Task: estimate the r²SCAN result for Ge3Sn3S2Se4 (P-3m1) (remark: without LO-TO splitting).
Answer: top optical phonon 234 cm-1

Task: estimate the r²SCAN result for SrPtAs2O8 (C2/m) (remark: doubtful: two programs disagree under PBEsol).
Answer: mean distance to the nearest neighbour 1.787 Å

Task: estimate the PBEsol result for ScTaO4 (I-4m2).
Answer: volume 13.1 Å³/atom

Q: What does SCAN give for TiRhAs (F-43m)?
A: The energy of formation is -1.09 eV/atom.